Task: estimate the HSE06 result for the Cl-B pair (Cl_C–B_C) in 4H-silicon carbide (4H polytype, charge +1, spin 1/2, on the hexagonal site of C and the quasi-cubic site of C, about Cs symmetry, nucleus: Cl with 4 Si at 2.24 to 2.49 Å, part of the defect, 2.49 Å from the atom with the most spin).
Answer: ³⁵Cl quadrupole coupling constant 12.1 MHz, nuclear quadrupole coupling asymmetry η 0.41, atomic spin population (Voronoi partitioning) 0.016 electrons, l = 0 projected spin population in the atom's PAW sphere 0.005 electrons, l = 1 component of the spin population in the atom's PAW sphere 0.005 electrons and d-projected spin magnetization within the atom's PAW sphere 0.002 electrons